Simulation summary

a 5-atom Au cluster on monolayer 1T-SnS2, lowest heaped or upright form; r2SCAN+rVV10; shortest Au-Au distance in the cluster: 2.62 Å; d_min(S_surf): 2.29 Å; cluster net charge from Bader analysis: 0.23 e; μ_spin(cluster), Hirshfeld: 0.0 μ_B; metal–support adhesion energy of the whole cluster, with the free cluster held in its adsorbed shape (positive if bound): 3.42 eV